monoclinic K2Mn3F8 (potassium manganese fluoride) [C2/m] was studied in r2SCAN+U, where its Bader volume averaged over K sites equals 20.0 Å³, its Bader volume averaged over Mn sites equals 10.4 Å³ and its Bader volume averaged over F sites equals 16.6 Å³.
Within DFT-r2SCAN, cubic BaNi4Si12 (barium nickel silicide) [Im-3] is found to have a Bader volume averaged over Ba sites of 21.6 Å³, a Bader volume averaged over Ni sites of 14.3 Å³ and a Bader volume averaged over Si sites of 15.9 Å³.
Within DFT-r2SCAN, hexagonal Ca3SbN [P63/mmc] is found to have a Bader volume averaged over Ca sites of 15.0 Å³, a Bader volume averaged over Sb sites of 57.9 Å³ and a Bader volume averaged over N sites of 17.6 Å³.
orthorhombic Ni3Pt3Al2 intermetallic [Pmmm] was studied in DFT-r2SCAN, where its Bader volume averaged over Ni sites equals 11.6 Å³, its Bader volume averaged over Pt sites equals 19.7 Å³ and its Bader volume averaged over Al sites equals 5.1 Å³.